DFT results

hybrid DFT (HSE06) gives K3NiO2 in P41212 a calculated maximum gap around the Fermi energy of 2.694 eV, a calculated energy gap between occupied and unoccupied states of 2.694 eV and a maximum local spin moment of 0.932 Bohr magnetons.